Calculated properties

Formula  Space group  System  Theory  Remark  Result
SrCl4  P-1, no. 2  -  HSE06  -  computed largest eigenvalue gap in the neighborhood of the Fermi level 4.114 eV; computed HOMO-LUMO energy gap ΔEHL 4.114 eV
ordered Mg0.2Cd0.8Se (100) surface  I-4, no. 82  19.1 Å film  r2SCAN  -  EA 4.9 eV
Ni3B2  C2/m  -  PBEsol  -  density of states within about 0.4 eV of the Fermi energy 0.461 states/eV per atom
ZrBrCl  P21/m  sheet, 1 layer  r2SCAN+D3(BJ)-ATM  -  EA 4.0 eV
MgZr3N4  I4/mmm  (100) surface, 4.5 Å film  HSE06  -  computed electronic band gap 0.0 eV
InAl2P3  P3m1  Ge substituting for Al (site 4 of 4), 1 in 16  r2SCAN  -  substitution energy E_sub 2.1 eV
Sr6RhSb2  -  (10-10) slab, about 8 Å thick (on the ordered crystal's own axes), with Ba for the outermost Sr  HSE06  -  density of states within about 0.2 eV of the Fermi energy 0.509 states/eV per atom
Ba3VO5  I4/mcm, no. 140  K(Ba) (10-fold site), 1 in 12  SCAN+rVV10  -  total magnetic moment per cell 3 μB; maximum local spin moment 0.866 μB
Tl2PdBr4  P4/mmm, no. 123  v(Tl)^{0}, 28-atom cell, from the pure elements  HSE06  doubtful: it includes the strain energy of another functional's geometry  formation enthalpy 2.7 eV
RhCo5Pt2  I4/mmm, no. 139  v(Pt)^{0}, 32-atom cell  r2SCAN  -  density of states within about 0.4 eV of the Fermi energy 0.876 states/eV per atom; spin polarization near the Fermi level -63.36 %; total magnetic moment per cell 45.57 μB; maximum local spin moment 2.076 μB
Au  Im-3m, no. 229  Ti(Au), 1 in 32  BEEF-vdW  -  density of states within about 0.4 eV of the Fermi energy 0.317 states/eV per atom
Mg3Y2Cu  R-3m, no. 166  Mg(Cu)^{0}, 24-atom cell  r2SCAN+D3(BJ)+SOC  -  density of states within about 0.4 eV of the Fermi energy 0.830 states/eV per atom